{"compound": "Na2ReI3Br3", "system": "nanosheet", "method": "DFT (PBE)", "remark": "doubtful: it includes the strain energy of another functional's geometry", "energy of mixing from Na2ReI6 and Na2ReBr6 as such sheets [meV/atom]": 2.278}
{"compound": "Na2ReIBr5", "system": "sheet", "method": "DFT (PBE)", "remark": "doubtful: it includes the strain energy of another functional's geometry", "energy of mixing from Na2ReI6 and Na2ReBr6 as such sheets [meV/atom]": 1.534}